{"compound": "CsHg2InF6", "space_group": "I-4", "method": "r2SCAN+rVV10", "mass density [g cm⁻³]": 5.65, "decomposition energy (negative if stable) [meV per atom]": 221, "atomisation energy per atom [eV/atom]": 3.14}
{"compound": "Cs2HgS2", "space_group": "Pbam, no. 55", "method": "r2SCAN+rVV10", "mass density [g cm⁻³]": 4.86, "decomposition energy (negative if stable) [meV per atom]": -57, "atomisation energy per atom [eV/atom]": 2.74}
{"compound": "CaCuI", "space_group": "P-3m1", "method": "r2SCAN+rVV10", "mass density [g cm⁻³]": 4.42, "decomposition energy (negative if stable) [meV per atom]": 116, "atomisation energy per atom [eV/atom]": 3.46, "N(EF) [per eV per atom]": 0.23}
{"compound": "NaSn5", "space_group": "Pmmm, no. 47", "method": "DFT (r2SCAN)", "mass density [g cm⁻³]": 6.36, "decomposition energy (negative if stable) [meV per atom]": 94, "atomisation energy per atom [eV/atom]": 2.90, "N(EF) [per eV per atom]": 0.41}
{"compound": "PbInNbS2", "space_group": "Amm2, no. 38", "method": "DFT (PBEsol)", "mass density [g cm⁻³]": 7.19, "N(EF) [per eV per atom]": 0.32}
{"compound": "LiCd2Bi", "space_group": "P4/mmm, no. 123", "method": "DFT (r2SCAN)", "mass density [g cm⁻³]": 7.97, "decomposition energy (negative if stable) [meV per atom]": 95, "atomisation energy per atom [eV/atom]": 1.66, "N(EF) [per eV per atom]": 0.30}
{"compound": "Ru2RhB4", "space_group": "R-3m, no. 166", "method": "DFT (r2SCAN)", "mass density [g cm⁻³]": 8.56, "atomisation energy per atom [eV/atom]": 6.43, "N(EF) [per eV per atom]": 0.249}
{"compound": "β-strontium imide", "method": "r2SCAN+rVV10", "mass density [g cm⁻³]": 4.17, "decomposition energy (negative if stable) [meV per atom]": -130, "atomisation energy per atom [eV/atom]": 3.90}
{"compound": "GeP4Br4", "space_group": "F-43m, no. 216", "method": "DFT (r2SCAN)", "mass density [g cm⁻³]": 2.43, "decomposition energy (negative if stable) [meV per atom]": 81, "atomisation energy per atom [eV/atom]": 2.84}
{"compound": "Zr2GaSb3", "space_group": "P-4m2, no. 115", "method": "DFT (r2SCAN)", "mass density [g cm⁻³]": 7.57, "decomposition energy (negative if stable) [meV per atom]": -23, "atomisation energy per atom [eV/atom]": 4.30, "N(EF) [per eV per atom]": 0.32}
{"compound": "Li2La2Ge3", "space_group": "Cmcm, no. 63", "method": "r2SCAN+rVV10", "mass density [g cm⁻³]": 5.62, "decomposition energy (negative if stable) [meV per atom]": -11, "atomisation energy per atom [eV/atom]": 4.23, "N(EF) [per eV per atom]": 0.15}
{"compound": "PbSnS2", "space_group": "P4/mmm, no. 123", "observed": "PbSnS2 (teallite, Pnma): density 6.4 g/cm³", "method": "r2SCAN+rVV10", "mass density [g cm⁻³]": 6.41, "decomposition energy (negative if stable) [meV per atom]": 54, "atomisation energy per atom [eV/atom]": 3.72, "N(EF) [per eV per atom]": 0.01}